Calculated properties

| Formula | Space group | Case | Functional | Remark | Result |
|---|---|---|---|---|---|
| a-InGaZnO (In:Ga:Zn = 1:2:1) | - | O atom (neighbours Ga at 1.81 Å (which has 4 O), Ga at 1.86 Å (4 O), In at 2.25 Å (4 O); 2.67 Å from the defect) at an O vacancy holding one H (charge -1; as H on metal; the missing O was bonded to 1 In, 1 Ga and 1 Zn; nearest metals Zn at 1.7 Å, Ga at 1.9 Å, In at 2.6 Å, Ga at 3.0 Å and Ga at 3.4 Å) | r²SCAN | such values missed their lab check; a learned potential made the glass; it may ionize in a larger cell; metals trap two of the electrons, and in HSE06 such forms are almost never as stable as charge +1 | ¹⁷O quadrupolar coupling constant C_Q 5.61 MHz; electric field gradient asymmetry parameter 0.60 |
| Si (elemental silicon) | No. 227 | nitrogen at a substitutional silicon site at the extrinsic stacking fault on the (111) plane, 0 charge state, dopant plus its carrier as at high doping levels, with respect to its bulk site | HSE06 on r²SCAN geometries (VASP) | not checked against measurements; the cell has little or no gap | E_seg (cubic stacking, 1.2 Å from the fault midplane) -0.057 eV; site energy ΔE in a hexagonal (ABA) stacking environment, 2.0 Å from the central plane of the planar defect -0.002 eV; E_seg (cubic stacking, 5.1 Å from the fault midplane) -0.067 eV |
| polar orthorhombic HfO2 (space group Pca2_1) with 3.12% of the cations replaced by Y and 1.56% of the anions replaced by H | - | stress-free cell, one SQS of composition Hf31YO63H, uniform +P to -P reversal, polar ↔ spacer layers | LDA | the same calculation in r2SCAN+rVV10 missed its lab check; another path to the same state is lower; real films switch at far lower fields | homogeneous-switching coercive field from the path's steepest slope, forward 22.3 MV/cm; backward intrinsic coercive field (maximum-slope estimate from the switching path) 20.8 MV/cm |
| alpha-Al2O3 | R-3c | Y on Al's site next to a vacancy of O, charge +1, spin 1/2, about C1 symmetry, nucleus: O with 4 Al at 1.87 to 1.96 Å, 3.29 Å from the atom with the most spin | HSE | - | ¹⁷O principal hyperfine coupling constant (smallest in magnitude) -25.4 MHz; ¹⁷O A-tensor eigenvalue of intermediate magnitude -25.5 MHz; largest-magnitude principal value of the ¹⁷O hyperfine tensor -43.3 MHz; core-polarisation term of the isotropic ¹⁷O HFCC 4.21 MHz |
| the reaction CH3OH* → CH3O* + H* on Ru(0001) precovered with 1.9 chd per nm² | - | 1.59 nm² cell, chd: 1,3-cyclohexadiene | rev-vdW-DF2 | this method missed its lab check on clean surfaces' barriers | activation energy (Ea) relative to the adsorbed reactant state 0.62 eV; reverse activation energy relative to the separately adsorbed products 1.19 eV |
| intermediate 2 of the aqueous SiF3-OSiH3 + HF reaction (Si-O bond breaking, cluster model of SiO2) | - | 6 further explicit waters, etchant at 1 mol/L, associative path; at this point: adduct | ωB97M-V/SMD//B3LYP-D4 | - | Wiberg bond order between the central Si and the leaving O 0.50; q_IAO(central Si) 1.97 e; IAO partial charge of the leaving oxygen atom -0.97 e |
| a 4-layer stack of GaS in AbbA CaaC AccA CbbC stacking | - | sites lettered from the bottom, anions in capitals | r²SCAN+rVV10 | not checked against measurements | interlayer binding energy per van der Waals gap 15.58 meV/Å²; electrostatic potential step Δφ across the slab (vacuum above minus below) 0.0 mV; vertical 2D polarization (up is positive) 0.000 pC/m |
| amorphous oxide of In and Zn in the atomic ratio 1:2 | - | In atom (neighbours O at 2.11, 2.11, 2.14, 2.15 and 2.28 Å; nearest metal Zn at 3.05 Å; 2.43 Å from the defect) at an O vacancy (charge +2; the missing O was bonded to 2 In and 2 Zn; nearest metals In at 2.4 Å, In at 2.4 Å, Zn at 2.5 Å, Zn at 2.5 Å and Zn at 2.8 Å) | HSE06 on r²SCAN geometries | such values missed their lab check, which had only other elements; a learned potential made the glass; includes a lasting rearrangement of the glass | ¹¹⁵In NQCC (C_Q) 324 MHz; electric field gradient asymmetry parameter 0.10 |
| magnesium aluminium oxide spinel | - | substitutional zirconium on the magnesium site (Zr(Mg)) | DD-RSH-CAM | - | no-phonon line energy for hole trapping by the defect in charge state +1 6.58 eV; reorganisation energy λ for hole capture by a centre of charge +1 1.39 eV; average phonon energy ⟨ħω⟩ for hole trapping at a defect of charge +1 92 meV; Huang–Rhys factor (lower bound) for hole capture in the +1 charge state 15.1; classical barrier for nonradiative hole capture in charge state +1 4.87 eV; luminescence band maximum for radiative capture of a hole by the defect with charge +1 5.20 eV |
| an extra F atom in amorphous Al60Ti40 | - | mean over cells, without zero-point energy | PBEsol on rescaled r²SCAN geometries | not checked against measurements; the chain of hops may not join up in DFT; for H in metallic glasses such barriers are mostly above the measured ones; a learned potential made the glass | activation energy for permeation per atom relative to F2 gas -2.03 eV; diffusion barrier 1.47 eV |
| (0001) face of beta-Si3N4 carrying 6.0 NH2 sites and 6.0 NH sites per nm² | - | band of the free N-H stretch of hydrogen-bonded NH2 bonded to Hf and Si (one mode per cell) at the reacting site before the step N-HfCl2(NH2)* + NH3 → N-HfCl(NH2)2* + HCl (earlier: HfCl4 binds at N-H and loses Cl as HCl, then NH3 replaces the grafted group's Cl with NH2, releasing HCl), 1.5 nm² surface cell | rev-vdW-DF2 | - | ⟨d⟩ of the stretching bonds 1.030 Å |
| Sc-terminated ScSi(010) with subsurface interstitial B | - | cell axes with c < a < b, B density 1.7 nm⁻², best site from 0 to 2.15 Å into the slab | rev-vdW-DF2 | run without spin, though it may be magnetic; metastable, as a structure with a displaced host atom lies over 1 eV lower | frozen-host frequency of the lowest-lying of the three vibrational modes of the boron atom 364 cm^-1; vibrational wavenumber of B in the frozen host (intermediate mode of three) 587 cm^-1; ν_max(B) (highest of 3 modes, fixed host) 728 cm^-1 |
| surface-hydroxylated m-ZrO2(-111) (4.5 OH_br/nm²) | - | Br atom (bonded to Hf; one of 2 alike) of intact adsorbed HfBr4, θ = 0.75 nm⁻² | HSE06 ΔSCF on r²SCAN+rVV10 geometries | not checked against measurements; a bond of the surface opens | EB(Br 3d5/2) − EB(Br 3d5/2, Br bonded to Hf in HfBr4 gas) -3.02 eV |
| a-InGaZnO (In:Ga:Zn = 2:3:1) | - | O atom (bonded to 3 In and 1 Ga; 2.35 Å from the defect) at interstitial H (charge -1; as a hydroxyl; nearest metals In at 2.6 Å, In at 2.7 Å, In at 2.7 Å, In at 2.8 Å and In at 2.9 Å) | HSE06 on r²SCAN geometries | such values missed their lab check; a learned potential made the glass; it may ionize in a larger cell; metals trap two of the electrons, and in HSE06 such forms are almost never as stable as charge +1; includes a lasting rearrangement of the glass | ¹⁷O quadrupolar coupling constant C_Q 3.19 MHz |
| Ge-Si bond breaking by H2O in the water-solvated GeH2(SiH3)-SiH3 cluster model of SiGe | - | extra explicit H2O: 4, medium: pure water, mechanism: direct with no adduct | LC-ωPBE-D3(BJ)/SMD//B3LYP-D4 | this method missed its lab check; in ωB97M-V/SMD it lies below a neighboring minimum, so is no barrier from that side | relative Gibbs energy of TS2 (Ge-O cleavage and H transfer, 25 °C, separated reactants = 0) 185.6 kJ/mol |
| ordered Mg0.75Cd0.25Te | No. 215 | substitutional ruthenium on the cadmium site (Ru(Cd)), alloy with an ordered atomic arrangement | DD-RSH-CAM | - | most positive stable charge state 1 e; lowest charge state that is stable -1 e |